Computed values

- Ca2PbCl6 in P-31m: r2SCAN shifted to the HSE06 gap + SOC onset of direct absorption at 1 per μm 4.34 eV, calculated onset above band gap 0.09 eV, onset of direct absorption at 10 per μm 4.60 eV, direct absorption at 589 nm 0.00 per μm, efficiency of an ideal solar cell 0.5 μm thick by direct absorption 0.0 %